DFT results

alpha-Al₂O₃, carbon-on-aluminum substitution (CAl), charge +2, spin 1/2, about C1 symmetry, nucleus: O with 3 Al at 1.77 to 1.86 Å, 2.73 Å from the atom with the most spin by DD-PBE0 on HSE06 geometries -> ¹⁷O hyperfine coupling (A_xx + A_yy + A_zz)/3 -4.03 MHz, ¹⁷O axial hyperfine parameter b with A∥ = a + 2b -3.30 MHz, eQV_zz/h at the ¹⁷O nucleus 3.90 MHz, Voronoi spin population of the atom 0.016 electrons